Calculated properties

(101)-oriented alpha-cristobalite SiO2 with 4.9 Q3 Si-OH surface sites per nm², band of the Si-O stretch of OH bonded to Si (mixed with the bend of OH bonded to Si; motion of the slab's own bonds; 5 modes per cell) at the reacting site before the step O-SiMe3* + AlMe3 → O-AlMe2* + SiMe4 (earlier: SiMe3(NMe2) binds at O-H and loses NMe2 as HNMe2), 1.6 nm² per periodic cell / DFT-PBEsol (remark: such values missed their lab check in r2SCAN+rVV10) / harmonic wavenumber (intensity-weighted mean): 903 cm-1
Si(100)-(2×1):H with one H bonded to each Si of every dimer, band of the antisymmetric deformation of CH3 bonded to Si (6 modes per cell) at the reacting site after the step Si-H* + SiMe3(NMe2) → Si-SiMe3* + HNMe2, 1.2 nm² per periodic cell / DFT-PBEsol (remark: not checked against measurements; the product may have lower forms) / infrared intensity (per cell, field normal to the surface): 7.5 km/mol
tetragonal SrTiO3 (I4/mcm), Co on Ti's site, net spin 3 μB at charge 0 and 4 μB at charge -1, in a metastable form at charge 0 / DFT-r2SCAN (remark: a lower electronic state was found; the spin is unsure; depends on the cell's size; may include a distortion of the host itself; such values missed their lab check) / relaxation energy (charge 0, from the geometry of charge -1): 1.00 eV / Huang Rhys factor (charge 0, from the geometry of charge -1): 22 / effective phonon energy (charge 0, along the 0/-1 configuration coordinate): 38 meV / relaxation energy (charge -1, from the geometry of charge 0): 1.13 eV / Huang Rhys factor (charge -1, from the geometry of charge 0): 26 / effective phonon energy (charge -1, along the 0/-1 configuration coordinate): 36 meV
4H-SiC(0001):H (1 H per top Si), band of the antisymmetric Hf-N stretch of N bonded to two C and Hf (mixed with the rock of CH3 bonded to N; symmetric N-C stretch of CH3 bonded to N; 2 modes per cell) at the reacting site after the step Si-H* + Hf(NMe2)4 → Si-Hf(NMe2)3* + HNMe2, 1.0 nm² per periodic cell / r2SCAN+rVV10 (remark: not checked against measurements; the product may have lower forms) / infrared intensity (per cell, field normal to the surface): 0.2 km/mol
wurtzite AlN(0001) thin-film capacitor with its top and bottom Pt(111) electrodes shorted together, 8 cation planes thick, fcc Pt strained to fit the film, abrupt single-domain model, with 1/3 H added for each outermost cation at its top interface, polarized away from the top interface / LDA on r2SCAN+rVV10 geometries (remark: not checked against measurements; an electrode reconstructed; an electrode reconstructed in the reference capacitor; includes any change in the interface's reconstruction) / energy change from the stoichiometric interface (relative to H2 at 0 K, uncorrected): -0.80 eV per H added
CH2 adsorbed on the Al-terminated NiAl(100) surface / r2SCAN+rVV10//rev-vdW-DF2 (remark: the same calculation in rev-vdW-DF2 missed its lab check) / formation energy (against CH4(g) and H2(g)): 0.13 eV
non-crystalline Ga-Zn oxide of metal composition Ga:Zn = 1:1, H atom (of a hydroxyl; nearest O at 0.976 and 2.13 Å; its O has Ga at 1.95 Å (which has 5 O), Zn at 2.07 Å (5 O)) at an O vacancy holding two H (charge +2; as one H on metal and a hydroxyl; the missing O was bonded to 2 Ga and 1 Zn; nearest metals Ga at 1.5 Å, Zn at 2.4 Å, Ga at 2.5 Å, Zn at 3.1 Å and Zn at 3.3 Å) / LAK on r2SCAN geometries (remark: such values missed their lab check, which had only other elements; a learned potential made the glass) / quadrupole coupling C_Q of ²H: 0.266 MHz / field-gradient asymmetry η: 0.07
hydroxylated monoclinic HfO2(-111) with 2.3×10¹⁴ cm⁻² terminal and 2.3×10¹⁴ cm⁻² bridging OH groups, reaction O-H* + Mn(EtCp)2 → O-Mn(EtCp)* + EtCpH (first ligand exchange), in-plane supercell area 1.31 nm² / HSE06-D3(BJ)//r2SCAN+rVV10 (remark: not checked against measurements; a bond of the adsorbed molecule has already changed; the gas's spin state is unsure) / adsorption energy before reaction (negative if bound): -2.00 eV
a-In–Ga–Zn–O with cation ratio In:Ga:Zn = 1:3:6, O atom (bonded to 1 In, 1 Ga and 1 Zn; 2.88 Å from the defect) at an O vacancy (charge +2; the missing O was bonded to 1 Ga and 3 Zn; nearest metals Zn at 2.0 Å, Zn at 2.1 Å, Zn at 2.1 Å, Ga at 2.5 Å and Zn at 3.2 Å) / DFT-r2SCAN (remark: such values missed their lab check; a learned potential made the glass) / quadrupole coupling C_Q of ¹⁷O: 4.99 MHz / field-gradient asymmetry η: 0.34
the aqueous equilibrium [VO(H2O)5]²⁺ + NO3⁻ ⇌ [VO(NO3)(H2O)4]⁺ + H2O, ligand, in any protonation state: nitrate / r2SCAN-D4/SMD//B3LYP-D4 with 12 explicit outer waters (remark: the same calculation in ωB97M-V/SMD missed its lab check; the method's mean absolute error on like measurements is 2.9 log units; a structure keeps a stray imaginary mode) / log10 of the binding constant at 25 °C: 3.4
perovskite-type BaTiO3 in which lead replaces 1 of the barium atoms in 8 formula units, R3m, stress-free / r2SCAN+rVV10 (remark: not checked against measurements) / share of O in the valence band edge: 0.99 / share of Ti in the conduction band edge: 0.89 / share of O in the conduction band edge: 0.09
an O vacancy with added NH near the interface of amorphous Al2O3 on β-Ga2O3(-201), 1.1 Å into the amorphous Al2O3 from interface 1 / DFT-r2SCAN (remark: one site in one model; one charge is only metastable; the glass itself may hold the carrier; the passivant doesn't stay bonded at the defect; the same calculation in HSE06 missed its lab check) / transition level above valence band of β-Ga2O3 (+1/0): 0.63 eV
cubic BeSe (F-43m), fully relaxed (111)[11-2] shear deformation / DFT-r2SCAN / strain normal to the plane (at 42% shear strain): 0.2 % / strain normal to the plane (at 43.8% shear strain): 0.5 % / strain normal to the plane (at 44.6% shear strain): 0.8 %
the reaction HCOOH* → COOH* + H* on Mo(110) precovered with 1.1 PhMe per nm², 1.75 nm² cell / harmonic transition-state theory on RPBE//rev-vdW-DF2 (remark: the barrier may be too high, as the path starts above the reactants' lowest state; any barrier to entering the layer is left out) / log10 of the reaction probability per collision from the gas (300 °C, if the layer doesn't block it): -0.3
the aqueous cleavage of the Si-N bond of Si(OH)3-NH2 (a cluster model of silicon nitride) by OH⁻, 2 further explicit waters, etchant at 1 mol/L, associative path / ωB97M-V/SMD//B3LYP-D4 (remark: this method missed its lab check) / electronic energy of the third intermediate relative to the separated reactants (adduct): -77.9 kJ/mol / electronic energy of the fourth transition state relative to the separated reactants (Si-N breaks): -71.0 kJ/mol / electronic energy of the product complex relative to the separated reactants: -120.3 kJ/mol
reaction Ir(hfac)(CO)2(g) + 15/4 O2(g) → Ir(s) + 5/2 CF2O(g) + 9/2 CO2(g) + HF(g), hfac: hexafluoroacetylacetonate / r2SCAN+rVV10//rev-vdW-DF2 (remark: this method missed its lab check, putting depositions too far uphill) / electronic reaction energy: -16.19 eV / reaction free energy with each gas at 1 bar (200 °C): -18.48 eV / reaction free energy with each gas at 1 bar (300 °C): -18.94 eV / reaction free energy with each gas at 1 bar (400 °C): -19.41 eV
an O vacancy near the interface of amorphous La2O3 on amorphous SiO2, 6.1 Å into the amorphous La2O3 from interface 1, at a site bonded to 4 La / TASK (remark: one site in one model; shallow levels aren't counted; a nearby site is lower; a lower state of another sort isn't counted; includes a wider rearrangement of the stack; a lower structure may be missing) / stable charge with the Fermi level at the VBM of amorphous La2O3: 2 e / stable charge with the Fermi level at the CBM of amorphous La2O3: -1 e
bulk GaP (F-43m) in which 1.56% of the gallium sites are occupied by germanium (impurity density 3.9×10²⁰ cm⁻³), periodically repeated neutral impurity with -43m point symmetry, at the pure host's r2SCAN lattice constants / DFT-r2SCAN (remark: not checked against measurements) / mean nearest-neighbor distance of Ge: 2.390 Å / displacement of Ge from the lattice site: 0.00 Å / mean nearest-neighbor distance of the replaced atom in the undoped host: 2.361 Å
non-crystalline In-Zn oxide of metal composition In:Zn = 5:1, O atom (neighbours In at 2.14 Å (which has 5 O), In at 2.18 Å (6 O), In at 2.18 Å (6 O), In at 2.37 Å (6 O); 3.35 Å from the defect) at an O vacancy (charge +2; the missing O was bonded to 2 In and 1 Zn; nearest metals Zn at 2.1 Å, In at 2.5 Å, In at 2.5 Å, Zn at 2.6 Å and In at 3.4 Å) / LAK with a full core hole on r2SCAN geometries (remark: such values missed their lab check; a learned potential made the glass) / shift of the onset of the O K-edge absorption (relative to the same atom without the defect): -0.06 eV / shift of the centroid of the O K-edge absorption (relative to the same atom without the defect): -0.21 eV
the reaction Ti(cyclo[CCHCHCHCH])Cl3* → TiCl3* + cyclo[CCHCHCHCH]* on Si/Ti-terminated C54-TiSi2(131) (axes a < b < c) / RPBE//rev-vdW-DF2 (remark: this method puts whole depositions too far uphill; an adsorbate's ring lies on the surface, and has nearly left its metal; close to its periodic image, so may depend on the cell's size) / reaction energy (each species adsorbed separately): -1.82 eV
polar orthorhombic ZrO2 (Pca2₁) with N on 3.12% of anion sites, charge-compensated by vacancies on 1.56% of O sites, Zr32O61N2 supercell of a (001) film at 0% biaxial strain, uniform switching path through the tetragonal structure / r2SCAN+rVV10 (remark: this method missed its lab check; real films switch at far lower fields) / intrinsic coercive field from the path's steepest slope (forward): 9.2 MV/cm / intrinsic coercive field from the path's steepest slope (backward): 6.5 MV/cm
rutile GeO2 (P42/mnm), As on Ge's site next to interstitial H, charge 0, C1 symmetry, local vibrational mode: the highest of 2, mainly a stretch of O-H / HSE06 at r2SCAN's lattice / harmonic wavenumber: 3506 cm-1
In_Hf near the a-HfO2/a-In2O3 interface, interface 1, depth 5.4 Å into a-HfO2, 7 oxygen neighbors / HISS (remark: one site in one model; includes a wider rearrangement of the stack; involves a charge at which the stack's own anions bond to each other; the same calculation in HSE06 missed its lab check) / transition level above valence band of amorphous In2O3 (+1/-1): 1.57 eV
the aqueous oxidation of the Ge-H bond of Ge(GeH3)3-H (a cluster model of germanium) by H2O2 with F⁻, 3 further explicit waters, etchant at 1 mol/L, its parts already together, one-step oxidation / ωB97M-V/SMD//B3LYP-D4 (remark: this method missed its lab check) / Gibbs energy of the reactant complex relative to the separated reactants (25 °C): 17.5 kJ/mol / Gibbs energy of the product complex relative to the separated reactants (25 °C): -330.7 kJ/mol